Calculated properties

compound, system, method, on-site force constant of Sb (in any direction) [eV/Å²]
ZnSe (zinc monoselenide), "Sb substitutional on Se, defect charge of -1", HSE06, 11.9